First-principles data

- ordered CdS0.25Se0.5Te0.25 (P4/mmm, No. 123): HSE06 electronic DOS in a window of about ±0.2 eV centered on the Fermi energy 0.058 states/eV per atom
- AlPd2Y (P6_3/mmc, No. 194), (0001) in-plane biaxial strain of -1%: vdW-DF2 electronic DOS in a window of about ±0.2 eV centered on the Fermi energy 0.547 states/eV per atom
- Ni2SrSb2 (I4/mmm, No. 139): HSE12 electronic DOS in a window of about ±0.2 eV centered on the Fermi energy 0.300 states/eV per atom
- Cr2TaMoC4 (Pmm2), +1.5% uniaxial strain along [010], other dimensions held: N12 electronic DOS in a window of about ±0.2 eV centered on the Fermi energy 0.507 states/eV per atom
- Ga4Ca3Si2 (C2/m, No. 12), uniaxial strain ε = -2% along [100]: GAM electronic DOS in a window of about ±0.2 eV centered on the Fermi energy 0.328 states/eV per atom
- RuNiSrGe2 (I-4m2, No. 119), (100) in-plane biaxial strain of +0.8%: vdW-DF-cx electronic DOS in a window of about ±0.2 eV centered on the Fermi energy 0.376 states/eV per atom
- CuCo3MoTa (R3m, No. 160): AM05 (remark: doubtful: the result may owe much to the strain of another method's geometry) electronic DOS in a window of about ±0.2 eV centered on the Fermi energy 1.717 states/eV per atom, spin polarisation near the Fermi level -29.04 %, maximum site-projected spin moment 0.836 μ_B
- Ta5Te2 (I4/mmm): r2SCAN+rVV10 electronic DOS in a window of about ±0.2 eV centered on the Fermi energy 0.616 states/eV per atom
- Hf3Si2 (P4/mbm, No. 127): rev-vdW-DF2+U electronic DOS in a window of about ±0.2 eV centered on the Fermi energy 0.685 states/eV per atom
- MoNbB2 (Amm2, No. 38): AM05 electronic DOS in a window of about ±0.2 eV centered on the Fermi energy 0.383 states/eV per atom, avg. Fermi velocity v_F 5.570 10⁵ m/s
- 1T-Nb2CS2, at a pressure of 1 GPa: BEEF-vdW electronic DOS in a window of about ±0.2 eV centered on the Fermi energy 0.306 states/eV per atom
- Fe2O (P-3m1, No. 164): mBEEF electronic DOS in a window of about ±0.2 eV centered on the Fermi energy 0.677 states/eV per atom, avg. Fermi velocity v_F 2.558 10⁵ m/s, spin polarisation near the Fermi level -82.33 %, maximum site-projected spin moment 3.285 μ_B
- CdZr2C (P6_3/mmc, No. 194): r2SCAN+SOC electronic DOS in a window of about ±0.2 eV centered on the Fermi energy 0.596 states/eV per atom
- Zr5C4O (R-3m, No. 166): optB88-vdW electronic DOS in a window of about ±0.2 eV centered on the Fermi energy 0.310 states/eV per atom
- AlRuLa3 (Fmmm, No. 69): r2SCAN electronic DOS in a window of about ±0.2 eV centered on the Fermi energy 0.669 states/eV per atom
- Mo4Se3Te5, sheet: r2SCAN+rVV10 electronic DOS in a window of about ±0.2 eV centered on the Fermi energy 0.206 states/eV per atom
- Mg4CuGa (I422), +1.6% biaxial strain in the (110) plane: vdW-DF-cx electronic DOS in a window of about ±0.2 eV centered on the Fermi energy 0.360 states/eV per atom, ⟨σ_∥⟩ (tension positive) 1.562 GPa
- GaMn3Hf2 (R-3m, No. 166), at a pressure of 5 GPa: PBEsol electronic DOS in a window of about ±0.2 eV centered on the Fermi energy 0.929 states/eV per atom
- Ba2Ag4Sn3Pb (P-4m2): LDA electronic DOS in a window of about ±0.2 eV centered on the Fermi energy 0.517 states/eV per atom
- Hf2InTe4 (P2/m): PBEsol electronic DOS in a window of about ±0.2 eV centered on the Fermi energy 0.417 states/eV per atom, G_Hill 18.21 GPa, Hill-averaged Young's modulus 45.02 GPa, Voigt-Reuss-Hill Poisson ratio ν_VRH 0.236, longitudinal sound speed in the polycrystalline material 2.681 km/s, transverse sound velocity v_t of the polycrystalline aggregate 1.575 km/s
- Pt3ZrGe2Si2 (Pm, No. 6), constrained to the ZrNi3Ge2Si2 lattice: HSE06 electronic DOS in a window of about ±0.2 eV centered on the Fermi energy 0.293 states/eV per atom
- Pd3Sc2Y (P4/mmm, No. 123), (001) in-plane biaxial strain of +0.8%: vdW-DF-C09 electronic DOS in a window of about ±0.2 eV centered on the Fermi energy 0.689 states/eV per atom
- Mo5CuAl4 (P4/mmm): PBEsol electronic DOS in a window of about ±0.2 eV centered on the Fermi energy 0.693 states/eV per atom
- RuTi3Al4 (P4/mmm), on the lattice of RuCu3Al4: HSE06 electronic DOS in a window of about ±0.2 eV centered on the Fermi energy 0.416 states/eV per atom, G_Hill 55.14 GPa, Hill-averaged Young's modulus 153.5 GPa, stiffness matrix element C11 371.0 GPa, stiffness matrix element C12 99.00 GPa, stiffness matrix element C13 240.2 GPa